{"formula": "zincblende InP", "sg": "F-43m", "case": "sodium incorporated on the indium sublattice (Na_In)", "xc": "r2SCAN+rVV10", "nearest-neighbour Na–P distance, charge state -1 [angstrom]": 2.63, "off-center displacement of Na (charge state -1) [angstrom]": 0.37, "nearest-neighbour Na–P distance, charge state -2 [angstrom]": 2.58, "off-center displacement of Na (charge state -2) [angstrom]": 0.07}